r2SCAN meta-GGA gives Ti₆N₅ [C2/m] an adsorption energy of H by r2SCAN of -0.67 eV.
r2SCAN meta-GGA predicts that SnCu₂La₂ [Cmmm] has a volume of 24.3 Å³/atom.
r2SCAN+rVV10 gives La16MnCu15Sb32 [I-42m] an energy of formation of -0.85 eV/atom.
the study of adsorption in HSE06 (starting from r2SCAN+rVV10's structures) predicts that the (0001) surface of 2H-SnS2 [P-3m1] has an adsorption energy of H by HSE06 of 0.99 eV.
r2SCAN, without spin-orbit coupling, over all directions predicts that Be₂ZnTe₃ [Cc] has a mean electron mass of 0.41 m_e.
r2SCANh gives FeSi-type RuSi an energy of formation of -0.78 eV/atom. Measurements on RuSi (phase not stated) find a formation enthalpy of -15.9 kcal/mol (298 K).
r2SCAN meta-GGA gives the (331) surface of ZrCu4Ag [F-43m] a surface energy of 1.91 J/m2.
r2SCAN+rVV10 gives Al₂CS [R-3m] an energy of formation of -0.73 eV/atom.
RPBE predicts that the Ni₄YSi(110) surface [Cmmm] has an adsorption energy of H by RPBE of -0.81 eV, an adsorption energy of S by RPBE of -2.95 eV and an adsorption energy of H less that of S by RPBE of 2.14 eV.
r2SCAN+rVV10 predicts that In₄Mg₇La₃ [C2/m] has a density of 4.75 g/cm³, an energy above competing phases of 12 meV/atom, a cohesive energy of 2.96 eV/atom and a states at Fermi level of 0.35 per eV per atom.
r2SCAN meta-GGA predicts that Cd₄KAs₃ [R-3m] has a calculated band gap of 0.00 eV.
r2SCAN meta-GGA predicts that the Cd₂HgS₃(33-1) surface [Cc] has a surface energy of 0.39 J/m2.
HSE06 hybrid DFT predicts that W₁₂NbSc₇O₄₈ [P1] has a calculated least direct gap of 1.14 eV.
r2SCAN meta-GGA gives the (102) surface of Cu2BeSiTe4 [I-42m] a surface energy of 0.40 J/m2.
r2SCAN meta-GGA predicts that the delta-Al₃FeSi₂(010) surface [Pbcn] (NSP calculation) has a surface energy of 1.50 J/m2.
r2SCAN meta-GGA gives Li4Cu3Ni3Te2O16 [Cm] (remark: the magnetic order is undecided) a net moment of 0.11 μB/atom.
r2SCAN meta-GGA gives the Ca₂Rb₃F₇(001) surface [P4₂/mnm] an ionization energy of 6.87 eV.
r2SCAN meta-GGA predicts that In₃AsSe₆ [Cm] has a net moment of 0.00 μB/atom.
r2SCAN meta-GGA predicts that TaBa₂O₅ [Pnma] has a volume of 16.0 Å³/atom.
HSE06 hybrid DFT gives NiGd₆Te₂ [P-62m] a calculated band gap of 0.00 eV.
r2SCAN meta-GGA predicts that rhombohedral NbKO₃ has an electronic permittivity by r2SCAN of 4.87. As measured, NbKO3 (Amm2) has an electronic permittivity of 4.69.
r2SCAN meta-GGA predicts that the Hf₃Sc₂N₅(31-2) surface [C2/m] has a work function of 1.85 eV.
r2SCAN+rVV10 gives PuI₃ [Cmcm] an elongation of the equilibrium shape of 2.2, a flatness of the equilibrium shape of 1.52, a share of the equilibrium shape on its main form of face of 42 %, a mean surface energy of the equilibrium shape of 0.20 J/m², a formation energy of a 5 nm particle of -1.350 eV per atom and a sphericity of the equilibrium shape of 0.77.
r2SCAN meta-GGA gives Zr₃S [Cmcm] a shear modulus of 59 GPa and a Young's modulus of 152 GPa.